Computed values

Within EV93, Li2PbGeSe2S2 in Fmm2 is found to have a calculated E$_{gap}$ of 2.36 eV. TiMn$_2$O$_6$ in #162 was studied in HSE06 (remark: not the ground state), where its calculated E$_{gap}$ equals 2.68 eV. Ga$_4$C$_3$ in #166 (+1.6% biaxial strain in the (0001) plane, other dimensions held) was studied in mBJ, where its calculated E$_{gap}$ equals 1.03 eV. Within r2SCAN0, HgTl$_2$PbCl$_4$ in #12 is found to have a calculated E$_{gap}$ of 3.32 eV. Within HISS, GaAl4PSb4 in R3m is found to have a calculated E$_{gap}$ of 1.17 eV. CsInBr$_3$ in #44 was studied in HSE06, where its calculated E$_{gap}$ equals 3.62 eV. PdNb2S4Se2 in C2/m (-1% uniaxial strain along [010]) was studied in HSE06+D3(BJ), where its calculated E$_{gap}$ equals 0.00 eV. Within r2SCAN, Y3Pd2Ga in P4/mmm is found to have a calculated E$_{gap}$ of 0.00 eV. Within MS2, LiRhSSe in #160 is found to have a calculated E$_{gap}$ of 1.22 eV. Within PBEsol+DMFT, Ta$_3$W$_4$Ru in #25 is found to have a calculated E$_{gap}$ of 0.00 eV. In the lab, KTa0.5Nb0.5O3 (alloy) shows a band gap of 3.6 eV. K$_2$TaNbO$_6$ in #146 was studied in DD-r2SCANH, where its calculated E$_{gap}$ equals 7.13 eV. KMoCl$_6$ in #148 was studied in r2SCAN, where its calculated E$_{gap}$ equals 0.00 eV.